Computed values

Formula	System	Functional	Remark	F 1s core ionization energy (relative to the vacuum level of the surface with no adsorbate, calibrated using one experimental peak) [eV]
Ge(100)-p(2×2) (clean, buckled dimers)	F atom (bonded to Ge of the surface; F-surface Ge 1.77 Å) of reacted XeF2 (split into Xe (with no bond to the surface) and 2 × F (on Ge)), adsorbate coverage of 0.78 per nm²	PBEsol ΔSCF on r2SCAN+rVV10 geometries	its lab check passed, but had no case like this; other products may be lower	688.49